Within LDA, CsRbCd2P2 in P4mm is found to have an electron effective mass of 0.26 m_e. Within PBEsol, Rb2SiGeH6 in Pm is found to have an electron effective mass of 0.87 m_e. P2Te2S in R-3m was studied in r2SCAN+rVV10, where its electron effective mass equals 0.10 m_e. As3PSe6 in Pm was studied in HSE06+D3(BJ) (remark: doubtful), where its electron effective mass equals 0.13 m_e. Al2GeS in I-42d was studied in r2SCAN, where its electron effective mass equals 0.32 m_e. Within TM, Ag2CaSiTe4 in I-42m is found to have an electron effective mass of 0.20 m_e. Within AK13, CaSn3O4 in P-62c is found to have an electron effective mass of 0.68 m_e. Within r2SCAN+D3(BJ), BiSb3Te4I4 in P3m1 is found to have an electron effective mass of 0.43 m_e. Within r2SCAN, ordered Mg0.6Hg0.4O in R-3m is found to have an electron effective mass of 0.21 m_e. ordered BiTe0.5S1.5 in P1 was studied in r2SCAN, where its electron effective mass equals 0.40 m_e. Cd2SnSSe2 in P3m1 was studied in r2SCAN, where its electron effective mass equals 0.67 m_e. Sr2BiSbO6 in R-3 was studied in BEEF-vdW, where its electron effective mass equals 0.48 m_e. Within PBEsol, InAlB2N4 in I-42m is found to have an electron effective mass of 0.34 m_e. Within PBEsol, PdPbCl6 in R-3m is found to have an electron effective mass of 0.35 m_e. Ba2AuN in R3m was studied in mBEEF, where its electron effective mass equals 0.45 m_e. CsIrS2 in R-3m was studied in mBJ, where its electron effective mass equals 0.49 m_e.